{"compound": "bare, unpassivated (110) RuAl", "system": "surface Ru atom (bonded to 6 Al and 4 Ru, and to Si of the adsorbate; level with the adsorbate-free surface's top heavy atom) beside reacted SiCl4 (split into Cl2Si (on Ru) and 2 × Cl (on Al and Ru)), coverage 1.00 per nm²", "method": "r2SCAN ΔSCF on r2SCAN+rVV10 geometries", "remark": "its lab check passed, but had no case like this; other products may be lower", "EB(Ru 3d5/2) − EB(substrate Ru 3d5/2) [eV]": 0.39, "Ru 3d5/2 BE shift from the substrate line (initial-state part only) [eV]": 0.23, "core-hole screening contribution to the Ru 3d5/2 BE shift relative to the substrate signal [eV]": 0.16}